r2SCAN run on ZrNi2Zn in No. 225 finished: average Bader volume of Zr = 12.8 Å³, average Bader volume of Ni = 14.6 Å³, average Bader volume of Zn = 13.2 Å³
r2SCAN run on TiNbMoZn in No. 99 finished: average Bader volume of Ti = 11.0 Å³, average Bader volume of Nb = 16.0 Å³, average Bader volume of Mo = 19.6 Å³, average Bader volume of Zn = 17.3 Å³
r²SCAN+rVV10 run on ZnAu2(CN)8·8H2O in No. 2 finished: average Bader volume of Zn = 8.7 Å³, average Bader volume of Au = 19.9 Å³, average Bader volume of C = 11.6 Å³, average Bader volume of O = 18.5 Å³, average Bader volume of N = 21.8 Å³, average Bader volume of H = 1.8 Å³
r2SCAN run on Ca6Ag2Zn in No. 69 finished: average Bader volume of Ca = 20.1 Å³, average Bader volume of Ag = 52.4 Å³, average Bader volume of Zn = 50.6 Å³
r2SCAN run on Sc3Au2In3 in No. 189 finished: average Bader volume of Sc = 11.7 Å³, average Bader volume of Au = 27.4 Å³, average Bader volume of In = 26.3 Å³
r2SCAN run on MnHf3Se6 in No. 148 finished: average Bader volume of Mn = 12.3 Å³, average Bader volume of Hf = 13.5 Å³, average Bader volume of Se = 29.4 Å³
r2SCAN run on TaRuPd2 in No. 123 finished: average Bader volume of Ta = 12.8 Å³, average Bader volume of Ru = 15.9 Å³, average Bader volume of Pd = 15.5 Å³
r²SCAN+rVV10 run on InTaCl6 in No. 166 finished: average Bader volume of In = 29.8 Å³, average Bader volume of Ta = 10.7 Å³, average Bader volume of Cl = 29.2 Å³
r2SCAN run on Sr3RhZn in Pmmn finished: average Bader volume of Sr = 25.6 Å³, average Bader volume of Rh = 45.5 Å³, average Bader volume of Zn = 42.6 Å³
r²SCAN+U run on SnNbMoO6 in No. 102 finished: average Bader volume of Sn = 9.9 Å³, average Bader volume of Nb = 9.0 Å³, average Bader volume of Mo = 12.5 Å³, average Bader volume of O = 12.9 Å³
r2SCAN run on CaCo2Zn in No. 160 finished: average Bader volume of Ca = 15.0 Å³, average Bader volume of Co = 18.9 Å³, average Bader volume of Zn = 19.1 Å³
r2SCAN run on Ba2PtIn in No. 38 finished: average Bader volume of Ba = 32.3 Å³, average Bader volume of Pt = 39.5 Å³, average Bader volume of In = 37.0 Å³
r2SCAN run on Ba3Zn8In3 in No. 71 finished: average Bader volume of Ba = 26.5 Å³, average Bader volume of Zn = 21.5 Å³, average Bader volume of In = 27.9 Å³
r2SCAN run on Sr2In in No. 62 finished: average Bader volume of Sr = 25.6 Å³, average Bader volume of In = 66.8 Å³
r2SCAN run on WCo3 in Pm-3m finished: average Bader volume of W = 13.2 Å³, average Bader volume of Co = 10.7 Å³
r2SCAN run on ZnAl14Si in Amm2 finished: average Bader volume of Zn = 16.5 Å³, average Bader volume of Al = 15.2 Å³, average Bader volume of Si = 22.7 Å³
r2SCAN run on YbPdPb in No. 189 finished: average Bader volume of Yb = 16.7 Å³, average Bader volume of Pd = 23.9 Å³, average Bader volume of Pb = 27.4 Å³
r2SCAN run on Y4IrPd3 in No. 25 finished: average Bader volume of Y = 15.8 Å³, average Bader volume of Pd = 27.6 Å³, average Bader volume of Ir = 30.1 Å³
r2SCAN run on HfTiPd4Al2 in P-6m2 finished: average Bader volume of Hf = 13.9 Å³, average Bader volume of Ti = 10.8 Å³, average Bader volume of Pd = 22.5 Å³, average Bader volume of Al = 7.8 Å³
r²SCAN+rVV10 run on Ba2OS in No. 31 finished: average Bader volume of Ba = 26.7 Å³, average Bader volume of O = 19.6 Å³, average Bader volume of S = 34.7 Å³
r²SCAN+U run on LiMnF5 in Pmmn finished: average Bader volume of Li = 3.2 Å³, average Bader volume of Mn = 6.2 Å³, average Bader volume of F = 15.2 Å³
r2SCAN run on Cu9S8 in No. 225 finished: average Bader volume of Cu = 12.0 Å³, average Bader volume of S = 21.7 Å³
r²SCAN+rVV10 run on Rb3P2Cl9 in No. 164 finished: average Bader volume of Rb = 27.2 Å³, average Bader volume of P = 12.1 Å³, average Bader volume of Cl = 29.4 Å³
r2SCAN run on AgAuBr2F3 in No. 2 finished: average Bader volume of Ag = 16.4 Å³, average Bader volume of Au = 19.9 Å³, average Bader volume of Br = 30.5 Å³, average Bader volume of F = 15.9 Å³
r2SCAN run on Sr3Pt2P3 in No. 63 finished: average Bader volume of Sr = 18.5 Å³, average Bader volume of Pt = 26.0 Å³, average Bader volume of P = 24.7 Å³
r2SCAN run on HfZr5N3 in No. 65 finished: average Bader volume of Hf = 19.1 Å³, average Bader volume of Zr = 17.6 Å³, average Bader volume of N = 12.4 Å³
r2SCAN run on glaserite-type K3YV2O8 finished: average Bader volume of K = 19.6 Å³, average Bader volume of Y = 12.3 Å³, average Bader volume of V = 7.5 Å³, average Bader volume of O = 17.8 Å³
r²SCAN+rVV10 run on CsLaCdS3 in No. 63 finished: average Bader volume of Cs = 38.5 Å³, average Bader volume of La = 21.1 Å³, average Bader volume of Cd = 19.4 Å³, average Bader volume of S = 34.6 Å³
r2SCAN run on Np2O2S in No. 164 finished: average Bader volume of Np = 19.4 Å³, average Bader volume of O = 13.4 Å³, average Bader volume of S = 25.8 Å³
r2SCAN run on Sc4Pt5Cu in No. 123 finished: average Bader volume of Sc = 9.8 Å³, average Bader volume of Pt = 23.3 Å³, average Bader volume of Cu = 11.7 Å³
r2SCAN run on La2ScAl3 in R-3m finished: average Bader volume of La = 25.6 Å³, average Bader volume of Sc = 13.8 Å³, average Bader volume of Al = 27.1 Å³
r2SCAN run on Mg2CoRuSb2 in Ibam finished: average Bader volume of Mg = 6.3 Å³, average Bader volume of Co = 15.5 Å³, average Bader volume of Ru = 21.4 Å³, average Bader volume of Sb = 31.8 Å³